Br2 F1 Y1, two-dimensional crystal; GGA-PBEsol; EA 3.72 eV
Ru1 V3 [Cmcm]; LDA; density of states within about 0.2 eV of the Fermi energy 0.576 states/eV per atom
Pt4Si [P4/nmm]; GGA-PBEsol; bulk elastic modulus 251 GPa
MgYIr4 [F-43m], neutral Mg-on-Ir antisite, 24-atom cell; HSE; density of states within about 0.4 eV of the Fermi energy 0.485 states/eV per atom
VB2F8 [C2/m], neutral F interstitial, 33-atom cell, from the pure elements; HSE06+D3(BJ) (remark: doubtful: it includes the strain energy of another functional's geometry); formation energy E$_{f}$ -2.09 eV
(110) Rh1 Ta4 surface [I4/m], 15.1 Å film; r2SCAN+D3(BJ)-ATM; vacuum work function 4.05 eV
Ca1 Cu4 Zn2 [I4/mmm]; r²SCAN; density of states within about 0.4 eV of the Fermi energy 0.346 states/eV per atom
F2 I2 O6 Sn1 [P2$_{1}$], two-dimensional crystal, 2 layers; optB88-vdW (remark: doubtful); EA 4.55 eV
orthorhombic MgGeN2 [Pna21]; GGA-PBEsol; atomic volume 11.8 A^3/atom
Bi2Sb4SeTe8 [Cm], sheet, 2 layers; PBEsol+D3; computed VBM–CBM gap 0.51 eV
(11$\bar{2}$0) Al6 Co1 Ni1 surface [R3m], 4.1 Å film; r2SCAN+rVV10; vacuum work function 4.22 eV
(110) Mo3 Nb2 Ti1 surface [P4/mmm], 9.0 Å film; r²SCAN; γ$_{surf}$ 2.51 J m⁻²
(110) Co1 Pt2 surface [I4$_{1}$/amd], 4.0 Å film; PBEsol+SOC; magnetization M 0.92 μ_B/atom
Mg14 Ni1 Sn1 [Amm2], neutral Mg vacancy (site 2 of 7), 32-atom cell; TPSS; density of states within about 0.4 eV of the Fermi energy 0.406 states/eV per atom
ordered GaSe$_{0.5}$S$_{0.5}$ [Pmn2$_{1}$], two-dimensional crystal, 1 layer; HSE06+D3; EA 3.47 eV
Ga4Al2P3As3 [P-4m2], In substituting for Ga (site 1 of 2), 1 in 16; r²SCAN; unit-cell parameter a 3.951 Å; c lattice constant 16.73 Å; average distance from the dopant site to its 4 nearest neighbors 2.548 Å; change in average atomic volume 0.991 %